First-principles data

Within HSE06+rVV10 on r2SCAN+rVV10 geometries, isolated Mo atom on substrate-free 1T-PtSe₂ single layer with a cross-layer Se vacancy pair on nearest-neighbour top and bottom sites (remark: the same calculation in r2SCAN+rVV10 missed its lab check; a lower state that displaces an atom of the sheet isn't counted) is found to have a binding energy at the most stable site, relative to the free atom (positive = bound) of 4.50 eV and an energy relative to an adatom on the pristine sheet at its deepest site of -2.93 eV. An O atom (bonded to 1 In and 2 Zn; to 1 In, 1 Ga and 2 Zn without the defect; 3.91 Å from the defect) at interstitial H (charge -1; as H on metal; nearest metals Zn at 1.7 Å, In at 2.0 Å, Zn at 2.4 Å, Ga at 3.2 Å and In at 3.2 Å) in a-In–Ga–Zn–O with cation ratio In:Ga:Zn = 4:2:3 was studied in HSE06 on r2SCAN geometries (remark: such values missed their lab check; a learned potential made the glass; usually not the lowest form at this charge), where its ¹⁷O C_Q equals 4.62 MHz. Within r2SCAN+rVV10, Mo(CO)6 adsorbed on a full inhibitor layer of benzenethiol (bound by PhSH → C6H5* + S* + ½ H2; 2.0 per nm²) on bare Mo(110) (1.54 nm² cell) is found to have a shortest O–H distance between the molecule and an inhibitor (O in the molecule, H in the inhibitor) of 2.35 Å, an elevation of the precursor's Mo above the highest non-hydrogen atom of the undisturbed layer of 3.6 Å and a Bader net charge of the adsorbate of -0.05 e. Within PBEsol ΔSCF on r2SCAN+rVV10 geometries, an N atom (bonded to 2 C and Hf, and to Si of the surface; one of 3 alike) of intact adsorbed Hf(NMe2)4 on bare β-Si₃N₄ (0001) surface (θ = 0.67 nm⁻²) (remark: not checked against measurements; the surface is metastable, as it has a lower form; partly dissociated, with a bond stretched by over 18%) is found to have a N 1s core-electron binding energy shift (ΔCEBE) relative to N coordinated by 2 C and one Hf in the free TDMAH molecule of 1.67 eV. a neutral Co atom interacting with a neutral I atom in vacuum (lowest of the calculated electronic states) was studied in scalar-relativistic r2SCAN, where its energy separation of the two lowest-lying electronic configurations found at an internuclear distance of 1.6 Å equals 0.08 eV, its energy separation of the two lowest-lying electronic configurations found at an internuclear distance of 1.8 Å equals 0.18 eV, its energy separation of the two lowest-lying electronic configurations found at an internuclear distance of 2 Å equals 0.24 eV and its energy separation of the two lowest-lying electronic configurations found at an internuclear distance of 2.2 Å equals 0.27 eV. Au on the Hf site in m-HfO₂ (total magnetization (μB): 1 for q = 0, 0 for q = -1) was studied in DD-r2SCAN (remark: one charge is never the lowest (negative U)), where its (0/-) acceptor level above the valence band equals 1.63 eV and its (0/-) acceptor level below the conduction band equals 4.95 eV. P42/nmc tetragonal HfO₂, Y on 6.25% of cation sites, compensating O vacancies on 1.56% of O sites (polar-phase (001) in-plane lattice, ε∥ = +1%, this phase in its lowest-energy epitaxial orientation, single quasirandom Hf₃₀Y₂O₆₃ supercell) was studied in DFT (LDA) (remark: not checked against measurements; the tetragonal cell is distorted, and is tetragonal only on average), where its ε∞ (mean) equals 5.00. the gas-phase dissociative ionization e⁻ + GaH2(PH3) → GaH2 + PH3⁺ + 2 e⁻ was studied in ωB97M-V//ωB97X-D3(BJ) (remark: not checked against measurements), where its 0 K thermochemical limit for the reaction equals 10.23 eV. Within harmonic transition-state theory on optB88-vdW//rev-vdW-DF2, *Al(CH₃CH(CH₂)CH₃)3Cl → *Al(CH₃CH(CH₂)CH₃)2Cl + *CH₃CH(CH₂)CH₃ on Al₃Ta(110) (Al-terminated) (remark: the same calculation in rev-vdW-DF2 missed its lab check on barriers; a pose with a barely broken bond is lower; an earlier saddle may be higher; only an estimate, as no saddle converged; further bonds break past the saddle) is found to have a log10 of the backward rate constant in site⁻¹ s⁻¹ at 300 °C and unit coverages of 5.9. Within r2SCAN+rVV10, a shorted capacitor of tetragonal (P4mm) BaTiO3 (001) between Ir(001) electrodes (16 cation planes thick, ending in TiO2 below and BaO above, fcc Ir strained to fit the film, abrupt single-domain model, polarized away from the top interface) (remark: not checked against measurements) is found to have a through-thickness strain in the middle of the film relative to bulk strained to the same in-plane lattice of -0.3 % and an average out-of-plane polar off-centering of cations relative to anions in the bulk of 0.14 Å. Within dielectric-dependent range-separated hybrid r2SCAN, selenium occupying one tungsten site in a single layer of 2H-WSe₂ in vacuum with both in-plane lattice constants expanded by 2% (remark: such values missed their lab check) is found to have a (+/0) donor level above the valence band of 0.46 eV, a (+/0) donor level below the conduction band of 1.83 eV, an absolute (+1/0) transition level (vacuum level = 0) of -5.39 eV, a (0/-) acceptor level above the valence band of 1.60 eV, a (0/-) acceptor level below the conduction band of 0.69 eV and an absolute (0/-1) transition level (vacuum level = 0) of -4.25 eV. Within r2SCAN with semicore states, an O atom (bonded to 2 In and 1 Ga at 1.85 to 2.24 Å) in amorphous In-Ga-Zn oxide (In:Ga:Zn = 2:1:3) (defect-free, quenched sample 2) (remark: such values missed their lab check; a learned potential made the glass) is found to have a ¹⁷O C_Q of 4.71 MHz.